DFT results

DFT (PBEsol) run on KH2P (P2_1/m) finished: directionally averaged hole effective mass (harmonic mean) = 0.686 m_e
DFT (PBEsol) run on Cd2MgSeTe2 (P3m1) finished: directionally averaged hole effective mass (harmonic mean) = 0.237 m_e
r²SCAN+rVV10 run on SnSb2Te4 (R-3m) finished: directionally averaged hole effective mass (harmonic mean) = 0.120 m_e
DFT-LDA run on Zn4TeS2Se (Pm) finished: directionally averaged hole effective mass (harmonic mean) = 0.252 m_e, mixing enthalpy with respect to Amm2 Zn4S3Se and Amm2 Zn4Te3Se = 40.90 meV/atom
rev-vdW-DF2 run on Ga2AlIn2ScN6 (Cm) finished: directionally averaged hole effective mass (harmonic mean) = 0.689 m_e
r²SCAN+D4 run on GaInSe2 (P6_3mc) finished: directionally averaged hole effective mass (harmonic mean) = 0.266 m_e
r2SCAN meta-GGA run on Zn2CdMgO4 (Amm2) finished: directionally averaged hole effective mass (harmonic mean) = 0.663 m_e, arithmetic mean of the Voigt and Reuss shear moduli = 28.59 GPa, E_Hill = 79.35 GPa, max. Γ phonon freq. (computed cell) = 590.1 cm-1, mixing enthalpy with respect to Cmmm MgZnO2 and Cmmm CdZnO2 = 17.30 meV/atom, ν_H = 0.388
rev-vdW-DF2 run on Ti3ZrHf4S16 (P-3m1) (remark: doubtful: the gap is so narrow that the bands may be inverted) finished: directionally averaged hole effective mass (harmonic mean) = 0.531 m_e